Calculated properties

* the reaction HI* + Cl* → HCl* + I* on Mo(110): rev-vdW-DF2 (remark: this method missed its lab check) activation barrier from the separately adsorbed reactants 0.21 eV
* a-InGaZnO4 (low density, 5.24 g/cc), O atom (bonded to 1 In and 2 Ga at 1.90 to 2.13 Å), defect-free, quenched sample 8: DFT-r2SCAN (remark: such values missed their lab check; a learned potential made the glass) quadrupole coupling C_Q of ¹⁷O 6.13 MHz, field-gradient asymmetry η 0.49
* HexSH adsorbed on TiN(111), with a full layer of O in the places of the next N, coverage 0.68 per nm², intact: r2SCAN+rVV10 (remark: an idealized termination) deformation energy of the surface 0.58 eV, deformation energy of the adsorbate 0.04 eV, interaction energy of the deformed adsorbate and surface -1.36 eV, nonlocal dispersion term of the adsorption energy -0.50 eV
* Ca-Si co-doped wurtzite AlN with 8.33% Ca and 8.33% Si on the cation sites, (0001) film at +2% biaxial strain, one quasi-random Al40Ca4Si4N48 cell: DFT-r2SCAN (remark: the same calculation in r2SCAN+rVV10 missed its lab check) electromechanical coupling kt² 11.8 %
* a-MoO3 with 4.1 OH/nm² (Mo native oxide model), reaction O-[C3H9Si]* + HfCl4 → O-HfCl3* + [C3H9Si]Cl at a full inhibitor layer of (dimethylamino)trimethylsilane (bound by SiMe3(NMe2) + H* → SiC3H9* + C2H7N; 2.7 per nm²), 1.46 nm² cell: r2SCAN+rVV10 (remark: not checked against measurements; an unconfirmed saddle; one patch of a glass that a learned potential made) transition-state energy (relative to the separated reactants) 0.50 eV, activation barrier (from the adsorbed state) 1.50 eV
* gas-phase dissociation Al(NEtMe)2⁺ → Al(NEtMe)⁺ + NEtMe: ωB97M-V//ωB97X-D3(BJ) (remark: not checked against measurements) dissociation energy at 0 K 3.92 eV
* isolated N⁰–Ru⁰ atom pair, lowest electronic state found, relative to the separate atoms: scalar-relativistic LDA (remark: not checked against measurements) interaction energy (0.45 Å apart) 841.1 eV, interaction energy (0.5 Å apart) 623.4 eV, interaction energy (0.6 Å apart) 347.3 eV, interaction energy (0.7 Å apart) 188.0 eV, interaction energy (0.8 Å apart) 99.53 eV, interaction energy (0.9 Å apart) 51.26 eV
* gas-phase dissociative electron attachment e⁻ + tBu-dad → (CH3)2CNCHCHNC(CH3)3 + CH3⁻, parent molecule: 1,4-di-tert-butyl-1,4-diazabutadiene: PBE0-D3(BJ)//ωB97X-D3(BJ) (remark: not checked against measurements) thermochemical threshold energy at 0 K 2.69 eV